Simulation summary

| Compound | System | Functional | Remark | Impurity segregation energy with respect to the substitutional position in bulk Cu (negative = attractive) [eV] |
|---|---|---|---|---|
| Co at the Σ19 (331)[1-10] symmetric tilt grain boundary in fcc Cu | substituting on the most compressed Cu site, one solute atom per 1.11 nm² | r2SCAN | this method missed its lab check | 0.03 |